First-principles data

At the MACE-MPA-0 (machine-learned potential) level, La4GaSb in C2/c shows an enthalpy of formation of -0.62 eV/atom.